compound	symmetry	system	method	remark	result
free pair of neutral nickel and platinum atoms	-	zero of energy at infinitely separated atoms, lowest electronic state obtained	scalar-relativistic ωB97M-V	not checked against measurements	interaction energy at a separation of 0.35 Å 7706.6 eV; interaction energy at a separation of 0.4 Å 5218.5 eV; interaction energy at a separation of 0.45 Å 3662.1 eV; interaction energy at a separation of 0.5 Å 2635.7 eV; interaction energy at a separation of 0.6 Å 1399.2 eV; interaction energy at a separation of 0.7 Å 758.9 eV
cubic aluminium antimonide	#216	full 60° dislocation, Burgers vector 1/2⟨110⟩, line along ⟨110⟩, glide plane (111), core structure: glide set, with a 5/7 ring and a single period, dipole array with cores 21 Å apart	r2SCAN	not checked against measurements	shortest Al-Sb bond length at the Al core 2.61 Å; length of the most extended aluminum–antimony bond at the aluminum core 2.85 Å; d(Al-Al) at the Al core 2.54 Å
SiMe2Cl2 adsorbed on bare TiN(100)	-	coverage 0.86 per nm², intact	r2SCAN+rVV10	partly dissociated, with a bond stretched by over 18%; at best metastable, as a reacted form is lower in r2SCAN+rVV10	deformation energy of the surface 0.82 eV; adsorbate deformation energy 3.91 eV; interaction energy of the deformed adsorbate and surface -6.34 eV; non-local dispersion part of the adsorption energy -0.62 eV
Mg-doped wurtzite ZnO with Mg on 66.7% of cation sites	-	(0001) layer biaxially strained by -3%, one Mg32Zn16O48 quasirandom cell, no configurational averaging	PBEsol	not checked against measurements	√(C_33^D/ρ) 7.95 km/s
Cu (111), bare	-	RuO4 adsorbed on a full inhibitor layer of 1-hexyne (bound by BuCCH → C6H9* + ½ H2; 6.1 per nm²), less one molecule per cell,, 1.48 nm² of surface per supercell	r2SCAN+rVV10	not checked against measurements; the inhibitors move aside, over an unknown barrier	molecular adsorption energy (negative if bound) -3.69 eV
amorphous InGaZnO4	-	O atom (bonded to 3 In and 1 Zn; 2.41 Å from the defect) at interstitial H (charge -1; as H on metal; nearest metals Zn at 1.6 Å, Zn at 1.8 Å, In at 2.7 Å, In at 2.7 Å and Zn at 3.2 Å)	HSE06 on r2SCAN geometries	such values missed their lab check; a learned potential made the glass; usually not the lowest form at this charge; includes a lasting rearrangement of the glass	¹⁷O quadrupole coupling C_Q (eQV_zz/h) 3.32 MHz
gas-phase dissociative electron attachment e⁻ + SiH2(NHMe2) → SiH(NHMe2)⁻ (as loosely held pieces) + H	-	-	ωB97M-V//ωB97X-D3(BJ)	not checked against measurements	thermodynamic threshold (T = 0 K) 3.25 eV
c-[C(CC)CHCH(O)CHCHCH]* + O* → c-[C(CC)CCH(O)CHCHCH]* + OH* on Mo(111)	-	-	harmonic transition-state theory on RPBE//rev-vdW-DF2	-	log10 of the forward rate constant in s⁻¹ at 200 °C, per site at unit coverages 0.5; log10 of the forward rate constant in s⁻¹ at 300 °C, per site at unit coverages 2.7; log10 of the forward rate constant in s⁻¹ at 400 °C, per site at unit coverages 4.3; log10 of the backward rate constant in site⁻¹ s⁻¹ at 300 °C and unit coverages 2.9
(312) boundary between twin-related grains of MnP-type NiSi	-	-	PBEsol + Landauer transport	the same calculation in r2SCAN missed its lab check on pure metals' clean boundaries; a lower structure may exist	specific resistance 2.36 fΩ m²; mean electron reflection probability 60.2 %; conductance per area from the Landauer formula 0.2554 ×10¹⁵ S/m²
gaseous IrCp(cod)	-	name: (1,5-cyclooctadiene)(cyclopentadienyl)iridium	ωB97M-V//ωB97X-D3(BJ)	not checked against measurements; the ion is at best metastable	electron affinity E(optimized neutral) − E(optimized anion) -0.75 eV; VDE of the anion 0.37 eV
gas-phase reaction CH2CHC(O)CHCHCCH → CHCCHCHCO + CH2CH	-	-	rev-vdW-DF2//PBE0-D3(BJ)	not checked against measurements	298 K enthalpy of reaction 345.0 kJ/mol
gas-phase reaction SiMe4 → SiMe3 + Me	-	-	a collision-limit estimate on CCSD(T)//PBE0-D3(BJ)	not checked against measurements	upper-limit estimate of log10(k_∞ / s⁻¹) at T = 200 °C -23.2; upper-limit estimate of log10(k_∞ / s⁻¹) at T = 300 °C -15.9; upper-limit estimate of log10(k_∞ / s⁻¹) at T = 400 °C -10.7
SiMe3(NMe2) adsorbed on amorphous SiO2 with 2.1 OSiMe3 and 2.1 OH per nm²	-	molecular adsorbate, areal density 0.69 nm⁻²	rev-vdW-DF2//r2SCAN+rVV10	not checked against measurements; one small patch, and a learned potential made the glass; the surface is metastable, as it has a lower form	adsorbate binding energy E_b (more negative = stronger binding) -0.45 eV
As-site-doped GaAs (F-43m) with 8.1×10²⁰ Te atoms per cm³ (3.7% of that sublattice)	-	periodically repeated neutral dopants, lattice constants fixed at the undoped r2SCAN values, no SOC	TASK on r2SCAN geometries	the same calculation in HSE06 missed its lab check	calculated Δ(E_C − E_V) of the pristine host with the same density n of jellium-compensated electrons -0.015 eV
gas-phase reaction MoCl(OH)4 → MoCl(OH)3 + OH	-	-	a collision-limit estimate on r2SCAN-D4//PBE0-D3(BJ)	not checked against measurements	upper-limit estimate of log10(k_∞ / s⁻¹) at T = 200 °C -17.8; upper-limit estimate of log10(k_∞ / s⁻¹) at T = 300 °C -11.6; upper-limit estimate of log10(k_∞ / s⁻¹) at T = 400 °C -7.2
first intermediate in the aqueous cleavage of the Ge-O bond of Ge(OH)3-OSi(OH)3 (a cluster model of SiGe's oxide) by HF with H3O⁺	-	3 further explicit waters, etchant at 1 mol/L, its parts already together, associative path; at this point: adduct	B3LYP-D4/C-PCM	-	r(Ge–O_leaving) 1.896 Å; new-bond length d(Ge–F) 1.865 Å; bond angle between the newly attached and departing groups 178 degrees
free pair of neutral potassium and calcium atoms	-	zero of energy at infinitely separated atoms, lowest electronic state obtained	scalar-relativistic r2SCAN	not checked against measurements	interaction energy at a separation of 1.8 Å 7.490 eV; interaction energy at a separation of 2 Å 4.328 eV; interaction energy at a separation of 2.2 Å 2.669 eV; interaction energy at a separation of 2.4 Å 1.743 eV; interaction energy at a separation of 2.6 Å 1.158 eV; interaction energy at a separation of 2.8 Å 0.761 eV
the aqueous cleavage of the Si-C bond of SiF3-CH3 (a cluster model of a low-k organosilicate) by OH⁻	-	4 further explicit waters, etchant at 1 mol/L, associative path	ωB97M-V/SMD//B3LYP-D4	this method missed its lab check	relative Gibbs energy of the pre-reactive complex (25 °C, separated reactants as zero) 34.3 kJ/mol; free energy of intermediate 1 (adduct) at 25 °C with respect to the separated reactants -44.9 kJ/mol; Gibbs energy of the Si–O bond-forming transition state (TS2) at 25 °C measured from the reactants at infinite separation -3.5 kJ/mol; Gibbs free energy change from the separated reactants to the second intermediate, an adduct, at 25 °C -6.5 kJ/mol; Gibbs energy of the third transition state relative to the separated reactants (Si-C breaks and H transfer, 25 °C) 92.0 kJ/mol; G(product complex) − G(separated reactants) at 25 °C -151.2 kJ/mol
SiCl3CH3* → CH3* + SiCl3* on the Si-terminated C49-TiSi2(021) surface (a < c < b)	-	-	rev-vdW-DF2	this method missed its lab check	forward barrier E_a,fwd, referenced to the adsorbed reactant 1.71 eV; apparent activation barrier, referenced to the gas-phase reactant 1.33 eV
elemental silicon-I	-	Ge_Si-N_Si, charge 0, spin 1/2, about C3v symmetry, nucleus: Si with 4 Si at 2.35 to 2.36 Å, 7.8 Å from the atom with the most spin, mean of 3 alike	PBEsol on HSE06 geometries	sensitive to the k-mesh; rough, as it's sensitive to the k-mesh; the isotropic part lacks core polarization	isotropic hyperfine interaction with the ²⁹Si nucleus -7.82 MHz; anisotropic ²⁹Si hyperfine constant b (A∥ = a + 2b) -0.37 MHz
free pair of neutral lithium and tantalum atoms	-	spin treatment: unrestricted, state: lowest found	scalar-relativistic r2SCAN	-	net number of unpaired electrons at 1.6 Å 4; net number of unpaired electrons at 1.8 Å 4; net number of unpaired electrons at 2 Å 4; net number of unpaired electrons at 2.2 Å 4
a free-standing (011) film of 5 cation layers cut from non-polar orthorhombic (Pbcn) Hf0.5Zr0.5O2	-	indexed on a 4.9 × 5.7 × 5.2 Å cell, Hf and Zr in alternate planes, bare	r2SCAN on r2SCAN+rVV10 geometries	not checked against measurements; it may have no barrier to the lower form; only metastable	surface energy (mean of both faces) 1.8 J m⁻²; energy with respect to the bulk monoclinic (P21/c) phase 968.9 meV per cation; unsigned vacuum potential jump ΔV_vac between opposite faces 0.29 eV
gaseous tin tetrafluoride (SnF4)	-	F atom (bonded to Sn; one of 4 alike), single molecule in vacuum	r2SCAN+rVV10	-	length of the F–Sn bond 1.88 Å
aqueous-phase [La(HO2)3(H2O)3]	-	roughly tricapped trigonal prismatic, singlet, ligand bound by 3 O and 3 OH, protonated at coordinated O ×3; ligand, in any protonation state: peroxide	B3LYP-D4/C-PCM with no outer waters	-	O–H distance for the bond involving the most positive hydrogen atom 0.970 Å; vibrational ZPE 306.9 kJ/mol; ligancy of La 9